{"compound": "LaAlN2", "space_group": "P212121", "method": "r2SCAN meta-GGA", "density [g/cm³]": 5.47, "cohesive energy [eV/atom]": 5.78}
{"compound": "Y2TcRuBeB3", "space_group": "Pc", "method": "r2SCAN meta-GGA", "density [g/cm³]": 6.70, "energy above competing phases [meV/atom]": 38, "cohesive energy [eV/atom]": 5.93, "states at Fermi level [per eV per atom]": 0.08}
{"compound": "Cs2Tl2PdSn2Te9", "space_group": "P4/mbm", "method": "r2SCAN+rVV10", "density [g/cm³]": 6.40, "energy above competing phases [meV/atom]": 22, "cohesive energy [eV/atom]": 3.01}
{"compound": "D011 nickel trialuminide", "method": "r2SCAN meta-GGA", "density [g/cm³]": 4.06, "energy above competing phases [meV/atom]": -11, "cohesive energy [eV/atom]": 4.27, "states at Fermi level [per eV per atom]": 0.28, "expt.": "density = 3.95 g/cm³ (ε)"}
{"compound": "GeAs2Te4", "space_group": "R-3m", "method": "r2SCAN+rVV10", "density [g/cm³]": 6.32, "energy above competing phases [meV/atom]": 22, "cohesive energy [eV/atom]": 2.89, "expt.": "density = 6.26 g/cm³ (trigonal, X-ray density)"}
{"compound": "wurtzite AlSb", "space_group": "P63mc", "method": "r2SCAN+rVV10", "density [g/cm³]": 4.23, "energy above competing phases [meV/atom]": 7, "cohesive energy [eV/atom]": 3.50, "expt.": "AlSb (F-43m): cohesive energy = 652 kJ/mol (heats of formation); AlSb (zincblende, F-43m): density = 4.25 g/cm³"}
{"compound": "LiAsP2S6", "space_group": "R3", "method": "r2SCAN meta-GGA", "density [g/cm³]": 2.56, "energy above competing phases [meV/atom]": 16, "cohesive energy [eV/atom]": 3.35}
{"compound": "MoO2 (molybdenum dioxide)", "space_group": "Pbcn", "method": "GGA-PBEsol", "density [g/cm³]": 6.64, "energy above competing phases [meV/atom]": 39, "states at Fermi level [per eV per atom]": 0.38, "expt.": "MoO2 (P21/c): density = 6.534 g/cm³"}